Compound & Space group & System & Method & Remark & Solution energy referenced to the solute chemical potential at saturation [eV] & Solute-induced volume change [Å³ per solute atom] \\
\hline
Nb$_4$CuSi & P4/mcc, tetragonal & dilute solid solution of arsenic & DFT-r2SCAN & it replaces Cu & -0.66 & 2.6 \\